| compound | symmetry | case | functional | result |
|---|---|---|---|---|
| GaSc2LaO6 | R3, #146 | - | DFT (PBEsol) | θ_D from elastic constants 520.5 K |
| Pt3S2Se4 | P-3m1, #164 | Al atom occupying a Pt lattice site (Al_Pt) (next to 6 Se), 1 in 12 | r2SCAN+rVV10 | density of states N(E) averaged over approximately E_F ± 0.4 eV 0.149 states/eV per atom |